Crystal  Method  Remark  Thermochemical reaction threshold ΔE(0 K) [eV]
dissociative ionization of gas-phase AlH2Br by electron impact to give AlHBr⁺ + H + 2e⁻  r2SCAN-D4//ωB97X-D3(BJ)  not checked against measurements  10.81
gas-phase dissociative electron attachment e⁻ + Mg(NMe2)(OH) → Mg(NMe2)⁻ + OH  CCSD(T)//ωB97X-D3(BJ)  not checked against measurements  3.54
I⁺ fragment ion production via e⁻ + HfOI2 → HfOI + I⁺ + 2e⁻ in the gas phase  CCSD(T)//ωB97X-D3(BJ)  not checked against measurements; includes a large, rough spin-orbit shift  13.83
I⁺ fragment ion production via e⁻ + MgI(NH2) → Mg(NH2) + I⁺ + 2e⁻ in the gas phase  CCSD(T)//ωB97X-D3(BJ)  not checked against measurements  13.74